Calculated properties

OFR2 run on SnAuPd [I4mm, tetragonal] finished: DOS within ~0.2 eV of E_F = 0.374 states/eV per atom, mean Fermi speed = 9.080 10⁵ m/s
PBEsol run on corundum-type Ti2O3 [R-3c], H substituting for O, 4.17% H (remark: doubtful: the average over energy may be far from the value at the Fermi level itself, and can even change the other way) finished: DOS within ~0.4 eV of E_F = 0.529 states/eV per atom
vdW-DF3-opt1 run on Sr2P [R-3m, rhombohedral] (remark: doubtful: it includes the strain energy of another functional's geometry) finished: ΔE_f = -0.9 eV atom⁻¹
r2SCAN run on Sn3Ge3STe5 [P1, triclinic], S_i^0, supercell size: 24 atoms finished: theoretical max. energy gap near E_F = 0.219 eV, theoretical gap between the highest occupied and lowest unoccupied levels = 0.219 eV
LDA run on In2AsSb(100) surface [P4/nmm, tetragonal], 5.7 Å thick film (remark: doubtful: it includes the strain energy of another functional's geometry) finished: E_surf = 0.4 J/m2
HSE06 run on Mn3Ge(311) surface [Pm-3m, cubic], 6.5 Å thick film finished: theoretical electronic band gap = 0.0 eV; vs experimental value: bulk Mn3Ge (phase not stated): band gap 0 eV (a metal, no gap)
MACE-MPA-0 (machine-learned potential) run on CoIr2Ti4 [R-3m, rhombohedral] (remark: without LO-TO splitting) finished: highest-frequency Γ mode without LO–TO splitting = 253 1/cm
AM05 run on GaAl2Te3 [C2/m, monoclinic] (remark: doubtful: it includes the strain energy of another functional's geometry) finished: ΔE_f = -0.2 eV atom⁻¹
vdW-DF3-opt1 run on Zr4PtAg [P4/mmm], Cu substituting for Pt, 1 in 4 finished: DOS within ~0.4 eV of E_F = 0.705 states/eV per atom
r2SCAN run on Sn3In3Au4Sb2 [Cm, monoclinic], Sn_Au^0 (next to 5 In and 3 Sb), 36-atom simulation cell, with respect to the elemental phases finished: formation energy = 1.3 eV
r2SCAN+rVV10 run on Ga2Pd4ScMg [P4/mmm, tetragonal], Cu_Pd, 1/16 substitution finished: DOS within ~0.4 eV of E_F = 0.420 states/eV per atom
HSE06 run on Zr2Ge(100) surface [I4/mmm, tetragonal], 7.8 Å thick film finished: workfunction = 3.5 eV